With r²SCAN+rVV10, we obtain for the reaction N (adatom) + Sb (top layer) → N (top layer) + Sb (adatom) (incorporation of an adatom) on clean Si(001)-(2×1) with a top layer of Sb (2.36 nm² surface cell) a mean adatom–host bond distance for nitrogen of 2.02 angstrom.